DFT results

Cu4O3 (I41/amd), Cd substituting for Cu (4-fold site), 1 in 16 by PBEsol+DMFT -> highest long-lived on-site d-electron moment in the paramagnetic (PM) phase 0.847 μ_B, largest instantaneous d-shell magnetic moment 0.948 μ_B
RbScTe2 (P63/mmc), (11-20) surface, 8.5 Å film by HISS+SOC -> conduction band minimum below the vacuum level 2.47 eV
orthorhombic Si3C(001) slab (Cmcm), 6.6 Å thick layer by r2SCAN -> density of states within about 0.2 eV of the Fermi energy 0.515 states/eV per atom
cubic strontium gallium oxide Sr3GaO (Pm-3m), neutral Sr_{Ga} defect, relative to the pure elements, supercell of 40 atoms by TM (remark: doubtful: it includes the strain energy of another functional's geometry) -> energy of formation 2.28 eV
orthorhombic nickel silicide Ni5Si(001) slab (Pmmn), 9.8 Å thick layer by PBEsol+DMFT -> highest long-lived on-site d-electron moment in the paramagnetic (PM) phase 0.397 μ_B, largest instantaneous d-shell magnetic moment 1.024 μ_B, QP mass enhancement 1.873
α-PbO2 (Pbcn), Si_{Pb} defect, site fraction 1/8 by PBEsol -> ΔE_sub -4.27 eV
tetragonal CsKIn2Pb2 intermetallic (P4mm), Sr_{K} defect, site fraction 1/4 by HLE17 (remark: doubtful) -> density of states within about 0.4 eV of the Fermi energy 0.240 states/eV per atom
tetragonal Ca2MgPt4Sn3 intermetallic (P-4m2), neutral Sn_{Ca} defect, 30-atom supercell by PBEsol -> mean outward displacement of first-shell atoms from the defect site 0.004 Å, maximum displacement of a host atom from its unrelaxed position 0.101 Å
HfCoGe2 (P4/nmm) by r²SCAN+SOC -> density of states within about 0.4 eV of the Fermi energy 0.469 states/eV per atom
monoclinic K3GeSe3 (C2/m), Ga_{Ge} defect, site fraction 1/4 by r²SCAN50 -> highest spin magnetic moment among all atomic sites 0.160 μ_B
monoclinic NbMo2SSe5 (Cm) by r²SCAN+D3(BJ) -> formation energy per atom -0.88 eV atom⁻¹
ScCoTiSi2 (C2/m), neutral Ti-on-Si antisite (3-fold site), 30-atom cell, from the pure elements by PBEsol -> energy of formation 2.42 eV
chalcopyrite CuAlS2 (I-42d), Fe substituting for Al, 1 in 8 by PBEsol+U -> total magnetization of the cell 5.001 μ_B, highest spin magnetic moment among all atomic sites 3.825 μ_B
TaSn2S3Se3 (P3m1), As substituting for Se (site 1 of 3), 1 in 12 by r²SCAN+rVV10+SOC -> density of states within about 0.4 eV of the Fermi energy 0.276 states/eV per atom
CsPbInCl6 (P312), Au substituting for Pb, 1 in 6 by r2SCAN (remark: doubtful: it includes the strain energy of another functional's geometry) -> ΔE_sub 3.33 eV
rhombohedral Al5P2Sb3(11-20) slab (R3m), 4.2 Å thick layer by rMS-RPBEl -> computed Eg^dir 2.043 eV
tetragonal NbMo7 intermetallic (P4/mmm), W_{Mo} defect (site 1 of 4), site fraction 1/28 by PBEsol -> ΔE_sub -0.03 eV
rhombohedral palladium platinum antimonide PdPt2Sb2(10-11) slab (R-3m), 10.3 Å thick layer by r²SCAN+SOC -> computed Eg 0.00 eV
monoclinic lanthanum silver tin germanide La3Ag4Sn2Ge2(110) slab (C2/m), 19.4 Å thick layer by HSEsol -> computed Eg 0.00 eV
natrochalcite-type NaH3Co2Mo2O10, Ga_{Co} defect, site fraction 1/4 by r²SCAN+rVV10 (remark: doubtful) -> computed widest DOS gap near the Fermi level EF 0.574 eV
monoclinic InAl7PAs7 (Cm), neutral In_{Al} defect (site 2 of 5), 32-atom supercell by TASK -> computed widest DOS gap near the Fermi level EF 2.175 eV, computed HOMO-LUMO gap 2.175 eV
hexagonal C40 TiSi2(0001) slab, 8.7 Å thick layer by r2SCAN -> mean nearest-neighbour distance 2.553 Å, separation of the film's two opposite outermost atomic planes 6.621 Å, minimum distance between any two atoms 2.538 Å
monoclinic In4Ga2Te3Se3 (Cm), 2D slab, number of layers: 1 by LDA (VWN) -> computed Eg^dir 0.972 eV
tetragonal LaMnNP (P4/nmm), neutral V_{P} defect, 32-atom supercell by PBEsol -> density of states within about 0.4 eV of the Fermi energy 0.495 states/eV per atom, spin polarisation near the Fermi level -15.11 %, total magnetization of the cell 12.87 μ_B, highest spin magnetic moment among all atomic sites 1.871 μ_B